Task: estimate the r2SCAN meta-GGA result for CaPd2Si (Pnma).
Answer: number of 4d electrons per palladium atom in filled states 9.4, mean energy of the filled palladium 4d states measured from the Fermi level -3.32 eV, number of 3p electrons per silicon atom in filled states 3.2 and mean energy of the filled silicon 3p states measured from the Fermi level -3.25 eV

Q: What does r2SCAN meta-GGA give for Rb2CeTeO6 (Fm-3m)?
A: The number of 5s electrons per tellurium atom in filled states is 0.7, the centroid of the occupied Te 5s PDOS (E_VBM = 0) is -8.86 eV, the number of 5p electrons per tellurium atom in filled states is 1.3, the centroid of the occupied Te 5p PDOS (E_VBM = 0) is -4.81 eV, the number of 2p electrons per oxygen atom in filled states is 4.9 and the centroid of the occupied O 2p PDOS (E_VBM = 0) is -1.79 eV.

Task: estimate the r2SCAN+U result for Na2BiCrF8 (Cmmm).
Answer: number of 6s electrons per bismuth atom in filled states 1.9, centroid of the occupied Bi 6s PDOS (E_VBM = 0) -8.17 eV, number of 6p electrons per bismuth atom in filled states 0.9, centroid of the occupied Bi 6p PDOS (E_VBM = 0) -4.86 eV, number of 3d electrons per chromium atom in filled states 3.8 and centroid of the occupied Cr 3d PDOS (E_VBM = 0) -2.09 eV

Q: What does r2SCAN meta-GGA give for ZrRhIrPt (Pmmm)?
A: The number of 4d electrons per zirconium atom in filled states is 3.0, the mean energy of the filled zirconium 4d states measured from the Fermi level is -3.28 eV, the number of 4d electrons per rhodium atom in filled states is 8.2, the mean energy of the filled rhodium 4d states measured from the Fermi level is -2.73 eV, the number of 5d electrons per iridium atom in filled states is 7.9 and the mean energy of the filled iridium 5d states measured from the Fermi level is -2.89 eV.

Task: estimate the r2SCAN+rVV10 result for ZrP2Se7 (Fddd).
Answer: number of 4d electrons per zirconium atom in filled states 2.7, centroid of the occupied Zr 4d PDOS (E_VBM = 0) -2.61 eV, number of 3p electrons per phosphorus atom in filled states 3.0, number of 4p electrons per selenium atom in filled states 4.3 and centroid of the occupied Se 4p PDOS (E_VBM = 0) -2.62 eV

Q: What does r2SCAN meta-GGA give for HoPtGa (Pnma)?
A: The number of 5d electrons per holmium atom in filled states is 2.1, the mean energy of the filled holmium 5d states measured from the Fermi level is -2.93 eV, the number of 5d electrons per platinum atom in filled states is 8.9, the mean energy of the filled platinum 5d states measured from the Fermi level is -3.73 eV, the number of 4s electrons per gallium atom in filled states is 1.2 and the mean energy of the filled gallium 4s states measured from the Fermi level is -6.88 eV.

Task: estimate the r2SCAN meta-GGA result for Ca2Pt3CuSb4 (P-4m2).
Answer: number of 5d electrons per platinum atom in filled states 9.2, mean energy of the filled platinum 5d states measured from the Fermi level -3.71 eV, number of 3d electrons per copper atom in filled states 9.8, mean energy of the filled copper 3d states measured from the Fermi level -3.06 eV, number of 5s electrons per antimony atom in filled states 1.7 and mean energy of the filled antimony 5s states measured from the Fermi level -9.91 eV

Task: estimate the r2SCAN meta-GGA result for Ca3Co2Sn7 (Cmmm).
Answer: number of 3d electrons per cobalt atom in filled states 8.1, mean energy of the filled cobalt 3d states measured from the Fermi level -1.66 eV, number of 5s electrons per tin atom in filled states 1.6, mean energy of the filled tin 5s states measured from the Fermi level -7.41 eV, number of 5p electrons per tin atom in filled states 3.0 and mean energy of the filled tin 5p states measured from the Fermi level -2.85 eV

Q: What does r2SCAN meta-GGA give for Sc2Pd6B (R-3m)?
A: The number of 3d electrons per scandium atom in filled states is 1.6, the mean energy of the filled scandium 3d states measured from the Fermi level is -3.42 eV, the number of 4d electrons per palladium atom in filled states is 9.3, the mean energy of the filled palladium 4d states measured from the Fermi level is -3.95 eV, the number of 2p electrons per boron atom in filled states is 2.5 and the mean energy of the filled boron 2p states measured from the Fermi level is -5.20 eV.

Q: What does r2SCAN meta-GGA give for NiMnSe3 (R-3)?
A: The number of 3d electrons per nickel atom in filled states is 8.6, the mean energy of the filled nickel 3d states measured from the Fermi level is -2.54 eV, the number of 3d electrons per manganese atom in filled states is 5.4, the mean energy of the filled manganese 3d states measured from the Fermi level is -3.43 eV, the number of 4p electrons per selenium atom in filled states is 4.6 and the mean energy of the filled selenium 4p states measured from the Fermi level is -3.39 eV.

Task: estimate the r2SCAN meta-GGA result for Rh2SbTe3 (Pm).
Answer: number of 4d electrons per rhodium atom in filled states 8.3, mean energy of the filled rhodium 4d states measured from the Fermi level -3.27 eV, number of 5s electrons per antimony atom in filled states 1.7, mean energy of the filled antimony 5s states measured from the Fermi level -9.88 eV, number of 5p electrons per antimony atom in filled states 3.1 and mean energy of the filled antimony 5p states measured from the Fermi level -3.79 eV

Q: What does r2SCAN meta-GGA give for BaMg6 (Pnma)?
A: The number of 5p electrons per barium atom in filled states is 6.0 and the mean energy of the filled barium 5p states measured from the Fermi level is -13.96 eV.

Task: estimate the r2SCAN meta-GGA result for ScWRu2 (P4/mmm).
Answer: number of 3d electrons per scandium atom in filled states 1.9, mean energy of the filled scandium 3d states measured from the Fermi level -2.84 eV, number of 5d electrons per tungsten atom in filled states 4.7, mean energy of the filled tungsten 5d states measured from the Fermi level -3.76 eV, number of 4d electrons per ruthenium atom in filled states 7.3 and mean energy of the filled ruthenium 4d states measured from the Fermi level -3.31 eV

Task: estimate the r2SCAN+rVV10 result for C10H12Br7Mo3S8 (P-1).
Answer: number of 4p electrons per bromine atom in filled states 5.3 and centroid of the occupied Br 4p PDOS (E_VBM = 0) -3.17 eV

Task: estimate the r2SCAN meta-GGA result for VWRhPt (Pmmm).
Answer: number of 3d electrons per vanadium atom in filled states 3.9, mean energy of the filled vanadium 3d states measured from the Fermi level -1.97 eV, number of 5d electrons per tungsten atom in filled states 4.9, mean energy of the filled tungsten 5d states measured from the Fermi level -2.98 eV, number of 4d electrons per rhodium atom in filled states 8.2 and mean energy of the filled rhodium 4d states measured from the Fermi level -3.35 eV

Q: What does r2SCAN meta-GGA give for CePuAl4 (F-43m)?
A: The number of 5d electrons per cerium atom in filled states is 2.5, the mean energy of the filled cerium 5d states measured from the Fermi level is -2.14 eV, the number of 4f electrons per cerium atom in filled states is 1.1, the mean energy of the filled cerium 4f states measured from the Fermi level is -0.49 eV, the number of 6d electrons per plutonium atom in filled states is 2.5 and the mean energy of the filled plutonium 6d states measured from the Fermi level is -2.42 eV.

Task: estimate the r2SCAN+U result for Sr3AgFe2O8 (Pmm2).
Answer: number of 4d electrons per silver atom in filled states 9.2, mean energy of the filled silver 4d states measured from the Fermi level -4.63 eV, number of 3d electrons per iron atom in filled states 5.6, mean energy of the filled iron 3d states measured from the Fermi level -5.94 eV, number of 2p electrons per oxygen atom in filled states 5.1 and mean energy of the filled oxygen 2p states measured from the Fermi level -2.61 eV

Q: What does r2SCAN+U give for NiPt3O6 (Cmmm)?
A: The number of 3d electrons per nickel atom in filled states is 8.2, the centroid of the occupied Ni 3d PDOS (E_VBM = 0) is -4.63 eV, the number of 5d electrons per platinum atom in filled states is 7.9, the centroid of the occupied Pt 5d PDOS (E_VBM = 0) is -4.26 eV, the number of 2p electrons per oxygen atom in filled states is 4.9 and the centroid of the occupied O 2p PDOS (E_VBM = 0) is -5.59 eV.

Task: estimate the r2SCAN meta-GGA result for CaEu2ReO6 (P2_1/c).
Answer: number of 5d electrons per europium atom in filled states 1.0, mean energy of the filled europium 5d states measured from the Fermi level -4.88 eV, number of 4f electrons per europium atom in filled states 6.6, mean energy of the filled europium 4f states measured from the Fermi level -0.50 eV, number of 5d electrons per rhenium atom in filled states 4.2 and mean energy of the filled rhenium 5d states measured from the Fermi level -5.29 eV

Task: estimate the r2SCAN meta-GGA result for Sc6RhZn3 (P2_1/m).
Answer: number of 3d electrons per scandium atom in filled states 2.0, mean energy of the filled scandium 3d states measured from the Fermi level -1.55 eV, number of 4d electrons per rhodium atom in filled states 8.4, mean energy of the filled rhodium 4d states measured from the Fermi level -3.01 eV, number of 3d electrons per zinc atom in filled states 9.9 and mean energy of the filled zinc 3d states measured from the Fermi level -7.20 eV

Task: estimate the r2SCAN+U+rVV10 result for MnBr2·2H2O (C2/m).
Answer: number of 3d electrons per manganese atom in filled states 5.2, centroid of the occupied Mn 3d PDOS (E_VBM = 0) -2.64 eV, number of 2p electrons per oxygen atom in filled states 5.1, centroid of the occupied O 2p PDOS (E_VBM = 0) -5.27 eV, number of 1s electrons per hydrogen atom in filled states 0.4 and centroid of the occupied H 1s PDOS (E_VBM = 0) -8.00 eV

Q: What does r2SCAN+rVV10 give for MnTeSe4 (C2/m)?
A: The number of 3d electrons per manganese atom in filled states is 5.3, the mean energy of the filled manganese 3d states measured from the Fermi level is -3.64 eV, the number of 5s electrons per tellurium atom in filled states is 1.9, the mean energy of the filled tellurium 5s states measured from the Fermi level is -11.86 eV, the number of 5p electrons per tellurium atom in filled states is 3.2 and the number of 4p electrons per selenium atom in filled states is 4.4.

Task: estimate the r2SCAN meta-GGA result for La3Ni3Zn (Cmcm).
Answer: number of 5d electrons per lanthanum atom in filled states 2.5, mean energy of the filled lanthanum 5d states measured from the Fermi level -1.98 eV, number of 4f electrons per lanthanum atom in filled states 0.2, mean energy of the filled lanthanum 4f states measured from the Fermi level -1.58 eV, number of 3d electrons per nickel atom in filled states 8.9 and mean energy of the filled nickel 3d states measured from the Fermi level -1.86 eV

Q: What does r2SCAN meta-GGA give for YSc3Ga2 (Immm)?
A: The number of 4d electrons per yttrium atom in filled states is 2.1, the mean energy of the filled yttrium 4d states measured from the Fermi level is -1.60 eV, the number of 3d electrons per scandium atom in filled states is 1.7, the mean energy of the filled scandium 3d states measured from the Fermi level is -1.17 eV, the number of 4s electrons per gallium atom in filled states is 1.2 and the mean energy of the filled gallium 4s states measured from the Fermi level is -6.38 eV.